{"formula": "A-type lanthanum sesquioxide", "case": "Y–O defect pair (Y_{La}–O_{i}), charge +2, on the O site with 4 La at 2.37 to 2.45 Å, atom: O with 1 O at 1.47 Å, 1 Y at 2.33 Å and 3 La at 2.48 to 3.21 Å, part of the defect", "xc": "r2SCAN", "net Bader charge on O in the ground state [e]": -0.77}
{"formula": "bixbyite diindium trioxide", "sg": "Ia-3", "case": "Mg–Zr defect pair (MgIn–ZrIn), charge 0, on the In site with 6 O at 2.18 Å and the In site with 6 O at 2.13 to 2.23 Å, atom: O with 2 In at 2.13 to 2.20 Å, 1 Zr at 2.14 Å and 1 Mg at 2.20 Å, 2.1 Å from the defect", "xc": "r2SCAN", "net Bader charge on O in the ground state [e]": -1.36, "Bader charge difference Δq of O (defective minus pristine crystal) [e]": -0.07}
{"formula": "argutite (germanium(IV) oxide)", "case": "Ag-for-Ge substitution (AgGe), charge +1", "xc": "r2SCAN", "avg. Bader charge (6 O sites, 2.0 Å from defect center) [e]": -1.06, "avg. Bader charge (2 Ge sites, 2.9 Å from defect center) [e]": 2.60, "avg. Bader charge (4 O sites, 3.3 Å from defect center) [e]": -1.29, "avg. Bader charge (3 O sites, 3.5 Å from defect center) [e]": -1.29, "Ge Bader charge (one atom, 3.5 Å from the defect center) [e]": 2.59, "avg. Bader charge (2 O sites, 4.3 Å from defect center) [e]": -1.26}
{"formula": "Ru(0001), with a quarter layer of O in hcp hollows (2×2)", "case": "surface O atom (bonded to 3 Ru, and to Hf of the adsorbate; 0.1 Å above the adsorbate-free surface's top heavy atom) beside intact adsorbed Hf(MeCp)2Me(OMe), coverage 0.57 per nm²", "xc": "r2SCAN on r2SCAN+rVV10 geometries", "remark": "at best metastable, as a reacted form is lower", "net Bader charge of the oxygen atom in the ground state [e]": -1.02, "net Bader charge of the core-ionized oxygen atom, core-hole charge included [e]": -0.73}
{"formula": "monoclinic ZrO2", "sg": "P21/c", "case": "Ta on Zr's site next to a vacancy of O, charge -1, on the O site with 4 Zr at 2.15 to 2.27 Å, atom: O with 1 Ta at 2.01 Å and 2 Zr at 2.05 to 2.10 Å, 2.0 Å from the defect", "xc": "r2SCAN", "remark": "the vacancy's electrons may be shared out unevenly", "net Bader charge on O in the ground state [e]": -1.29, "Bader charge difference Δq of O (defective minus pristine crystal) [e]": 0.01}
{"formula": "hydroxyl-terminated α-Al2O3(0001) at a bridging OH coverage of 15.3 nm⁻²", "case": "surface O atom (bonded to 2 Al, and to Al of the adsorbate; accepting an H bond from O; level with the adsorbate-free surface's top heavy atom) beside the adsorbed product of the step O-AlMe(OiPr)* + O3 → O-AlMe(OCMe2-OOOH)* (earlier: AlMe2(OiPr) monomer binds at O-H and loses Me as CH4), coverage 0.73 per nm²", "xc": "r2SCAN on r2SCAN+rVV10 geometries", "remark": "the product may have lower forms", "net Bader charge of the oxygen atom in the ground state [e]": -1.64, "net Bader charge of the core-ionized oxygen atom, core-hole charge included [e]": -0.93}
{"formula": "H/Ge(100)-(2×1) (1 ML, one H per dimer atom)", "case": "O atom (in C4H10AlO; bonded to C and Al) of the adsorbed product of the step Ge-H* + AlMe2(OiPr) → Ge-AlMe(OiPr)* + CH4, coverage 0.78 per nm²", "xc": "r2SCAN on r2SCAN+rVV10 geometries", "remark": "the product may have lower forms", "net Bader charge of the oxygen atom in the ground state [e]": -1.39, "net Bader charge of the core-ionized oxygen atom, core-hole charge included [e]": -0.78, "adsorbate Bader electron gain in the core-hole state (overstates charge transfer)": 0.26}
{"formula": "magnesium monoxide (MgO)", "case": "Cu-for-Mg substitution (CuMg), charge -1, atom: O with 5 Mg at 2.00 to 2.08 Å and 1 Cu at 2.23 Å, 2.2 Å from the defect", "xc": "r2SCAN", "net Bader charge on O in the ground state [e]": -1.63, "Bader charge difference Δq of O (defective minus pristine crystal) [e]": 0.04}
{"formula": "ordered Hf0.5Zr0.5O2", "sg": "Pc", "case": "Si–W defect pair (SiHf–WHf), polar orthorhombic phase, Hf and Zr in alternate (001) planes, charge +2, atom: O with 1 W at 1.85 Å, 2 Zr at 2.10 to 2.20 Å and 1 O at 2.39 Å, 1.9 Å from the defect", "xc": "r2SCAN", "net Bader charge on O in the ground state [e]": -1.13, "Bader charge difference Δq of O (defective minus pristine crystal) [e]": 0.21}
{"formula": "titanium carbosilicide (Ti3SiC2)", "sg": "P6_3/mmc", "case": "O interstitial defect (O_{i}), most stable site, O takes a site of C and pushes that atom out, O next to 6 Ti, host C displaced off the lattice sites", "xc": "r2SCAN", "Bader charge on O [e]": -1.42, "O Bader volume [Å3]": 10.5}
{"formula": "Si(100)-(2×1) with every dimer capped by one NH2 and one H, the NH2 groups aligned on one side of the row", "case": "O atom (in C5H2F6O2; bonded to H and C; accepting an H bond from N, donating an H bond to O) of reacted hexafluoroacetylacetone (enol) (inserted into a surface Si-Si bond), coverage 0.85 per nm²", "xc": "r2SCAN on r2SCAN+rVV10 geometries", "remark": "other products may be lower", "net Bader charge of the oxygen atom in the ground state [e]": -1.22, "net Bader charge of the core-ionized oxygen atom, core-hole charge included [e]": -0.74, "adsorbate Bader electron gain in the core-hole state (overstates charge transfer)": 0.19}
{"formula": "clean m-HfO2(-111)", "case": "O atom (bonded to C and Si, and to Hf of the surface; one of 3 alike) of intact adsorbed Si(OEt)4, coverage 0.76 per nm²", "xc": "r2SCAN on r2SCAN+rVV10 geometries", "net Bader charge of the oxygen atom in the ground state [e]": -1.36, "net Bader charge of the core-ionized oxygen atom, core-hole charge included [e]": -0.80, "adsorbate Bader electron gain in the core-hole state (overstates charge transfer)": 0.17, "difference between the highest and lowest initial-state O 1s shifts of like atoms [eV]": 0.30}
{"formula": "cubic Sc2O3", "sg": "Ia-3", "case": "vacancy of O next to a vacancy of Sc, charge -3, on the Sc site with 6 O at 2.12 Å", "xc": "r2SCAN", "remark": "the vacancy's electrons may be shared out unevenly", "avg. Bader charge (2 O sites, 2.4 Å from defect center) [e]": -1.33, "partial charge q from Bader analysis of one Sc atom 2.5 Å away from the defect center, the lower in signed value of 2 types there [e]": 1.63, "net Bader charge of one scandium atom located 2.5 Å from the center of the defect, for the higher-valued of 2 kinds of site there [e]": 1.85, "avg. Bader charge (2 O sites, 2.8 Å from defect center) [e]": -1.32, "Sc Bader charge (one atom, 2.8 Å from the defect center) [e]": 1.56, "O Bader charge (one atom, 3.2 Å from the defect center) [e]": -1.41}
{"formula": "bare anatase TiO2(101)", "case": "O atom (bonded to Ru, and to Ti of the surface; one of 2 alike) of intact adsorbed RuO4, coverage 0.86 per nm²", "xc": "r2SCAN on r2SCAN+rVV10 geometries", "remark": "less sure, as electrons probably drifted into a level that the hole pulls down", "net Bader charge of the core-ionized oxygen atom, core-hole charge included [e]": -0.47, "adsorbate Bader electron gain in the core-hole state (overstates charge transfer)": 0.48}
{"formula": "β-Si3N4(0001) with 6.0 Si-H and 6.0 NH per nm²", "case": "O atom (in HO2; bonded to H and O; donating an H bond to N) of reacted O2 (turned into HO2 (with H from the slab, on Si)), coverage 0.67 per nm²", "xc": "r2SCAN on r2SCAN+rVV10 geometries", "remark": "other products may be lower; less sure, as electrons probably drifted into a level that the hole pulls down", "net Bader charge of the core-ionized oxygen atom, core-hole charge included [e]": -0.42, "adsorbate Bader electron gain in the core-hole state (overstates charge transfer)": 0.42}
{"formula": "GaAs(110), with one OH on each top Ga and one H on each top As", "case": "surface O atom (bonded to Ga, and to Zn of the adsorbate; 0.1 Å above the adsorbate-free surface's top heavy atom) beside the adsorbed product of the step O-H* + ZnEt2 → O-ZnEt* + C2H6, coverage 0.74 per nm²", "xc": "r2SCAN on r2SCAN+rVV10 geometries", "remark": "the surface is metastable, as it has a lower form; the product may have lower forms", "net Bader charge of the oxygen atom in the ground state [e]": -1.23, "net Bader charge of the core-ionized oxygen atom, core-hole charge included [e]": -0.75}
{"formula": "hydroxylated wurtzite ZnO(0001) (5.6 bridging OH/nm²)", "case": "O atom (in C2H7GaNO; bonded to H and Ga) of the adsorbed product of the step O-Ga(NMe2)2* + H2O → O-Ga(NMe2)(OH)* + HNMe2 (earlier: Ga(NMe2)3 monomer binds at O-H and loses NMe2 as HNMe2), coverage 0.92 per nm²", "xc": "r2SCAN on r2SCAN+rVV10 geometries", "remark": "the slab has an unscreened polarization field; the product may have lower forms", "net Bader charge of the oxygen atom in the ground state [e]": -1.28, "net Bader charge of the core-ionized oxygen atom, core-hole charge included [e]": -0.76, "adsorbate Bader electron gain in the core-hole state (overstates charge transfer)": 0.25}
{"formula": "α-cristobalite SiO2(101) with 4.9 Q³ silanols/nm²", "case": "O atom (in C5H5FeO3; bonded to 2 O) of the adsorbed product of the step O-Fe(C5H5)* + O3 → O-Fe(C5H5O3)* (earlier: FeCp2 binds at O-H and loses Cp as CpH), coverage 0.61 per nm²", "xc": "r2SCAN on r2SCAN+rVV10 geometries", "remark": "the product may have lower forms", "net Bader charge of the oxygen atom in the ground state [e]": -0.06}
{"formula": "zircon-type ZrSiO4", "case": "vacancy–H defect pair (V_{O}–H_{i}), charge -3", "xc": "r2SCAN", "O Bader charge (one atom, 3.4 Å from the defect center) [e]": -1.50, "avg. Bader charge (2 O sites, 4.3 Å from defect center) [e]": -1.48}
{"formula": "cubic yttrium sesquioxide", "sg": "Ia-3", "case": "Ge–Hf defect pair (GeY–HfY), charge -2, on the Y site with 6 O at 2.28 Å and the Y site with 6 O at 2.25 to 2.33 Å", "xc": "r2SCAN", "O Bader charge (one atom, 3.7 Å from the defect center) [e]": -1.45, "O Bader charge (one atom, 3.8 Å from the defect center) [e]": -1.42, "O Bader charge (one atom, 3.9 Å from the defect center) [e]": -1.43, "Y Bader charge (one atom, 3.9 Å from the defect center) [e]": 2.12, "O Bader charge (one atom, 4.0 Å from the defect center) [e]": -1.46, "Y Bader charge (one atom, 4.4 Å from the defect center) [e]": 2.21}
{"formula": "AlN(0001) with three OH and one H2O per four outermost Al atoms, one on each", "case": "surface O atom (bonded to Al, and to Si of the adsorbate; level with the adsorbate-free surface's top heavy atom) beside intact adsorbed SiH2Cl2, coverage 1.00 per nm²", "xc": "r2SCAN on r2SCAN+rVV10 geometries", "remark": "the slab has an unscreened polarization field; the surface is metastable, as it has a lower form; at best metastable, as a reacted form is lower; a bond of the surface opens", "net Bader charge of the oxygen atom in the ground state [e]": -1.65, "net Bader charge of the core-ionized oxygen atom, core-hole charge included [e]": -0.93}
{"formula": "uncovered (111) face of rhodium", "case": "O atom (in OH; bonded to H, and to 3 Rh of the surface) of the adsorbed product of the step H2O → OH* + H* (H2O dissociates at a bond to H), coverage 1.01 per nm²", "xc": "r2SCAN on r2SCAN+rVV10 geometries", "remark": "the product may have lower forms", "net Bader charge of the oxygen atom in the ground state [e]": -1.15, "net Bader charge of the core-ionized oxygen atom, core-hole charge included [e]": -1.01, "adsorbate Bader electron gain in the core-hole state (overstates charge transfer)": 0.53}
{"formula": "amorphous SiO2 sandwiched between TiN(001) electrodes with 1.7 additional O atoms/nm²", "case": "added O atom (bonded to 6 Ti at 2.15 to 2.27 Å; 4.2 Å into the electrode from the electrode's outer plane) at O on N's site (4.2 Å into the electrode from the electrode's outer plane) in a stack", "xc": "r2SCAN", "remark": "one small model of the interface", "ground-state net Bader charge on the oxygen atom [e]": -1.46}
{"formula": "HfSiO4", "sg": "I41/amd", "case": "P on Si's site next to interstitial H, charge -2", "xc": "r2SCAN", "O Bader charge (one atom, 3.2 Å from the defect center) [e]": -1.47, "O Bader charge (one atom, 3.4 Å from the defect center) [e]": -1.21, "Hf Bader charge (one atom, 3.5 Å from the defect center) [e]": 2.72, "O Bader charge (one atom, 3.6 Å from the defect center) [e]": -1.43, "Si Bader charge (one atom, 3.8 Å from the defect center) [e]": 3.16, "Hf Bader charge (one atom, 4.0 Å from the defect center) [e]": 2.72}